Computed values

r2SCAN+rVV10 predicts that the reaction HF(g) → HF(surface, split or whole) on hydroxylated rutile SnO2(110), with 4.7 terminal OH and 4.7 bridging OH per nm², after adsorbing 0.8 HF per nm² (1.29 nm² surface cell) (remark: not checked against measurements; sensitive to the slab's thickness) has an average reaction energy from zero to this coverage of -0.94 eV.
rev-vdW-DF2//r2SCAN+rVV10 gives the reaction HCl(g) → Cl(surface) + 1/2 H2(g) on initially bare InP(110), after adsorbing 10.9 Cl per nm² (1.47 nm² cell) (remark: r2SCAN+rVV10 missed its lab check on metals; a rebuilt layer, which a real surface needn't reach) an average reaction energy from zero to this coverage of -0.72 eV.
RPBE//r2SCAN+rVV10 predicts that the reaction 1/2 I2(g) → I(surface) on Al(110) surface carrying 2.2 adsorbed iodine atoms per nm², with no termination before adsorption (0.90 nm² surface cell) (remark: r2SCAN+rVV10 missed its lab check) has an average reaction energy from zero to this coverage of -1.30 eV and a mean ΔE_rxn from 1.1 nm⁻² up to this coverage of -1.31 eV.
HSE06//r2SCAN+rVV10 predicts that the reaction HCl(g) → HCl(surface, split or whole) on (010)-oriented β-Ga2O3 with a hydroxylated surface (5.8 bridging and 5.8 terminal OH per nm²), treated with HCl to an adsorbed density of 4.4 nm⁻² (1.37 nm² surface cell) (remark: not checked against measurements) has an average reaction energy from zero to this coverage of -0.94 eV and a mean ΔE_rxn from 2.9 nm⁻² up to this coverage of -0.58 eV.
rev-vdW-DF2//r2SCAN+rVV10 predicts that the reaction 1/2 Cl2(g) → Cl(surface) on Mo(100) surface carrying 1.3 adsorbed chlorine atoms per nm², with no termination before adsorption (0.79 nm² surface cell) (remark: r2SCAN+rVV10 missed its lab check; a rebuilt layer, which a real surface needn't reach; r2SCAN+rVV10's magnetism here may be an artefact) has an average reaction energy from zero to this coverage of -3.16 eV.
RPBE//r2SCAN+rVV10 predicts that the reaction N(g) → N(surface) on Cu(111) surface carrying 13.7 adsorbed nitrogen atoms per nm², with no termination before adsorption (0.66 nm² surface cell) (remark: r2SCAN+rVV10 missed its lab check; a rebuilt layer, which a real surface needn't reach) has an average reaction energy from zero to this coverage of -3.54 eV.
rev-vdW-DF2//r2SCAN+rVV10 gives the reaction 2 N(surface) + 3 H2O(g) → 3 O(surface) + 2 NH3(g) on (10-10)-oriented β-Si3N4 whose initially bare surface has lost 2 N and gained 3 O at each of 3.0 sites per nm² (1.32 nm² surface cell) (remark: not checked against measurements; a rebuilt layer, which a real surface needn't reach; this coverage is unstable against its neighbours, or a lower structure was missed) an average reaction energy from zero to this coverage of -6.00 eV and a mean ΔE_rxn from 2.3 nm⁻² up to this coverage of -3.64 eV.
RPBE//r2SCAN+rVV10 predicts that the reaction HF(g) → HF(surface, split or whole) on AlN(10-10), with one NH2 on each top Al and one H on each top N, after adsorbing 1.1 HF per nm² (0.93 nm² surface cell) (remark: not checked against measurements) has an average reaction energy from zero to this coverage of -1.55 eV.
r2SCAN+rVV10 gives the reaction Cl(surface) + HF(g) → F(surface) + HCl(g) on Cl-terminated Si(100)-(2×1), one Cl per dimer atom, after substituting F for 0.8 Cl per nm² (1.18 nm² surface cell) (remark: this method missed its lab check on metals) an average reaction energy from zero to this coverage of -0.18 eV.
r2SCAN+rVV10 gives the reaction HCl(g) → HCl(surface, split or whole) on restructured amorphous InGaZnO4 surface bearing OH groups following uptake of 0.9 HCl per nm² (1.16 nm² surface cell) (remark: not checked against measurements; a rebuilt layer, which a real surface needn't reach; one patch of a glass that a learned potential made) an average reaction energy from zero to this coverage of -2.04 eV.
HSE06//r2SCAN+rVV10 predicts that the reaction O(g) → O(surface) on (2×1)-reconstructed Si0.5Ge0.5(100) surface with every dimer atom capped by a single H, after adsorbing 19.6 × 10¹⁴ O atoms/cm² (1.23 nm² surface cell) (remark: r2SCAN+rVV10 missed its lab check on metals; a rebuilt layer, which a real surface needn't reach; one random arrangement of the alloy) has an average reaction energy from zero to this coverage of -6.29 eV.
RPBE//r2SCAN+rVV10 predicts that the reaction HBr(g) → Br(surface) + 1/2 H2(g) on initially bare Ge(100), with buckled dimers (p(2×2)), after adsorbing 4.7 Br per nm² (1.28 nm² cell) (remark: r2SCAN+rVV10 missed its lab check on metals) has an average reaction energy from zero to this coverage of -0.96 eV.
HSE06//r2SCAN+rVV10 gives the reaction OH(surface) + 1/2 Cl2(g) → Cl(surface) + 1/2 O2(g) + 1/2 H2(g) on hydroxylated wurtzite ZnO(0001), with 5.6 bridging OH per nm², after replacing 0.9 OH per nm² by Cl (1.08 nm² cell) (remark: not checked against measurements; a rebuilt layer, which a real surface needn't reach; the polar slab has an unscreened field) an average reaction energy from zero to this coverage of 0.41 eV.
rev-vdW-DF2//r2SCAN+rVV10 predicts that the reaction 1/2 O2(g) → O(surface) on initially bare Pt(111), after adsorbing 15.0 O per nm² (0.80 nm² cell) (remark: r2SCAN+rVV10 missed its lab check; a rebuilt layer, which a real surface needn't reach; r2SCAN+rVV10's magnetism here may be an artefact) has an average reaction energy from zero to this coverage of -0.85 eV and a mean ΔE_rxn from 11.2 nm⁻² up to this coverage of -0.63 eV.
r2SCAN+rVV10 predicts that the reaction OH(surface) + HF(g) → F(surface) + H2O(g) on hydroxylated monoclinic HfO2(001), with 7.6 bridging OH per nm², after replacing 5.7 OH per nm² by F (1.05 nm² cell) (remark: not checked against measurements) has an average reaction energy from zero to this coverage of -0.38 eV and a mean ΔE_rxn from 3.8 nm⁻² up to this coverage of -0.24 eV.
RPBE//r2SCAN+rVV10 predicts that the reaction S(surface) + O2(g) → 2 O(surface) + 1/2 S2(g) on MoS2 (monolayer) after 1:2 replacement of sulfur by oxygen (11.5 S nm⁻² replaced) (1.40 nm² surface cell) (remark: not checked against measurements; a rebuilt layer, which a real surface needn't reach) has an average reaction energy from zero to this coverage of -1.85 eV.
HSE06//r2SCAN+rVV10 gives the reaction O(surface) + Cl2(g) → 2 Cl(surface) + 1/2 O2(g) on Cl-substituted α-Al2O3(0001) (initially bare, 5.1 O replaced per nm², 2 Cl per replaced O) (1.37 nm² surface cell) (remark: not checked against measurements; a rebuilt layer, which a real surface needn't reach) an average reaction energy from zero to this coverage of -0.09 eV.
(RPA+rSE)@PBEsol//r2SCAN+rVV10 predicts that the reaction HCl(g) → HCl(surface, split or whole) on initially bare bixbyite In2O3(111) surface at an adsorbed HCl coverage of 10.1 nm⁻² (1.78 nm² surface cell) (remark: not checked against measurements; a rebuilt layer, which a real surface needn't reach) has an average reaction energy from zero to this coverage of -1.15 eV.
RPBE//r2SCAN+rVV10 gives the reaction 1/2 Br2(g) → Br(surface) on RuAl(110) + 8.0 Br/nm² (adsorbed on the bare surface) (1.00 nm² surface cell) (remark: r2SCAN+rVV10 missed its lab check; r2SCAN+rVV10's magnetism here may be an artefact) an average reaction energy from zero to this coverage of -1.42 eV and a mean ΔE_rxn from 4.0 nm⁻² up to this coverage of -1.17 eV.
(RPA+rSE)@PBEsol//r2SCAN+rVV10 gives the reaction O(surface) + 2 HCl(g) → 2 Cl(surface) + H2O(g) on (0001) face of α-quartz (SiO2), originally adsorbate-free and capped by Si-O-Si bridges, with 2.8 × 10¹⁴ O atoms/cm² each replaced by 2 Cl (1.44 nm² surface cell) (remark: not checked against measurements; a rebuilt layer, which a real surface needn't reach) an average reaction energy from zero to this coverage of 0.32 eV.
r2SCAN+rVV10 predicts that the reaction 1/2 Cl2(g) → Cl(surface) on Ag(111) surface carrying 4.6 adsorbed chlorine atoms per nm², with no termination before adsorption (0.86 nm² surface cell) (remark: this method missed its lab check) has an average reaction energy from zero to this coverage of -2.03 eV and a mean ΔE_rxn from 3.5 nm⁻² up to this coverage of -2.01 eV.
RPBE//r2SCAN+rVV10 predicts that the reaction O(surface) + F2(g) → 2 F(surface) + 1/2 O2(g) on initially bare rutile TiO2(110), after replacing 3.5 O per nm² by 2 F each (1.15 nm² cell) (remark: not checked against measurements; sensitive to the slab's thickness) has an average reaction energy from zero to this coverage of -4.22 eV.
rev-vdW-DF2//r2SCAN+rVV10 gives the reaction OH(surface) + HF(g) → F(surface) + H2O(g) on OH-covered m-ZrO2(-111) with 4.5 nm⁻² bridge-bonded OH, after one-for-one F-for-OH exchange of 3.0 OH nm⁻² (1.33 nm² surface cell) (remark: not checked against measurements) an average reaction energy from zero to this coverage of -0.49 eV and a mean ΔE_rxn from 1.5 nm⁻² up to this coverage of -0.46 eV.
r2SCAN+rVV10 gives the reaction H(g) → H(surface) on NiAl(110) + 17.3 H/nm² (adsorbed on the bare surface) (0.92 nm² surface cell) (remark: this method missed its lab check) an average reaction energy from zero to this coverage of -2.56 eV.
RPBE//r2SCAN+rVV10 predicts that the reaction 1/2 F2(g) → F(surface) on TiN(111), with a full layer of O in the places of the next N, after adsorbing 9.7 F per nm² (0.93 nm² cell) (remark: not checked against measurements; a rebuilt layer, which a real surface needn't reach) has an average reaction energy from zero to this coverage of -3.37 eV and a mean ΔE_rxn from 6.5 nm⁻² up to this coverage of -3.21 eV.
RPBE//r2SCAN+rVV10 gives the reaction HF(g) → HF(surface, split or whole) on 4H-SiC(0001), with one H on each top Si atom, after adsorbing 4.1 HF per nm² (0.98 nm² surface cell) (remark: r2SCAN+rVV10 missed its lab check on metals; a rebuilt layer, which a real surface needn't reach; on the hexagonally stacked one of this polytype's two terraces) an average reaction energy from zero to this coverage of -0.68 eV and a mean ΔE_rxn from 3.1 nm⁻² up to this coverage of -0.68 eV.
rev-vdW-DF2//r2SCAN+rVV10 gives the reaction 1/2 Cl2(g) → Cl(surface) on initially bare cubic TaN(100), after adsorbing 20.8 Cl per nm² (0.77 nm² cell) (remark: not checked against measurements; a rebuilt layer, which a real surface needn't reach; r2SCAN+rVV10's magnetism here may be an artefact; the slab may be too thin; the starting surface has a lower form) an average reaction energy from zero to this coverage of -2.10 eV and a mean ΔE_rxn from 15.6 nm⁻² up to this coverage of -1.94 eV.
HSE06//r2SCAN+rVV10 predicts that the reaction OH(surface) + HCl(g) → Cl(surface) + H2O(g) on GaN(0001), with OH on three in four of the top Ga atoms and H2O on the rest, after replacing 8.6 OH per nm² by Cl (1.05 nm² cell) (remark: not checked against measurements; a rebuilt layer, which a real surface needn't reach; the polar slab has an unscreened field; the starting surface has a lower form) has an average reaction energy from zero to this coverage of -0.27 eV and a mean ΔE_rxn from 5.7 nm⁻² up to this coverage of 0.14 eV.